First-principles data

A surface Hf atom (bonded to 6 O, and to O of the adsorbate; 1.0 Å below the adsorbate-free surface's top heavy atom) beside the adsorbed product of the step O-Hf(C5H5)(NMe2)2* + H2O → O-Hf(C5H5)(NMe2)(OH)* + HNMe2 (earlier: HfCp(NMe2)3 binds at O-H and loses NMe2 as HNMe2) on hydroxylated m-HfO$_2$(001) slab with 7.6 bridge-bonded OH per nm² of surface (coverage 0.95 per nm²) was studied in HSE06 ΔSCF on r2SCAN+rVV10 geometries (remark: its lab check passed, but had no case like this; the product may have lower forms; less sure for a transition metal in a compound), where its Hf 4f7/2 chemical shift referenced to the substrate's own Hf 4f7/2 line equals 0.05 eV.